[r2SCAN] Ba3SbO6 [R-3]: sizes of spin moments (with spin-orbit coupling, O) = 0.16 μB, net spin moment (with spin-orbit coupling) = 1.00 μB per formula unit
[r2SCAN+U] TaCrAlO6 [P4_2nm]: sizes of spin moments (with spin-orbit coupling, Cr) = 1.77 μB, net spin moment (with spin-orbit coupling) = 2.00 μB per formula unit
[r2SCAN] HfFe3Zn9 [C2/m]: sizes of spin moments (with spin-orbit coupling, Fe) = 2.63 μB, net spin moment (with spin-orbit coupling) = 2.45 μB per formula unit
[r2SCAN+rVV10] Bi2Sc2Ba [I4/mmm]: sizes of spin moments (with spin-orbit coupling, Sc) = 0.56 μB, net spin moment (with spin-orbit coupling) = 1.88 μB per formula unit
[r2SCAN+rVV10] Na2InNpCl8 [P-1]: sizes of spin moments (with spin-orbit coupling, Np) = 3.53 μB, net spin moment (with spin-orbit coupling) = 3.88 μB per formula unit
[r2SCAN] Fe9Ti2Hf [R-3m]: sizes of spin moments (with spin-orbit coupling, Hf) = 0.46 μB, sizes of spin moments (with spin-orbit coupling, Ti) = 1.17 μB, net spin moment (with spin-orbit coupling) = 17.55 μB per formula unit
[r2SCAN+rVV10] Cs2CoPt2Se4 [Fmmm]: sizes of spin moments (with spin-orbit coupling, Co) = 1.12 μB
[r2SCAN+U+rVV10] Rb2MnI2Cl4 [I4/mmm]: sizes of spin moments (with spin-orbit coupling, Mn) = 3.62 μB, sizes of spin moments (with spin-orbit coupling, I) = 0.23 μB, net spin moment (with spin-orbit coupling) = 3.07 μB per formula unit